Task: estimate the PET-OMAD-S (machine-learned potential) result for SnGeSi6 in P-42m.
Answer: V/N 21.9 Å3/atom

Task: estimate the GGA-PBEsol result for Mg5S4Te in I-4m2.
Answer: V/N 24.4 Å3/atom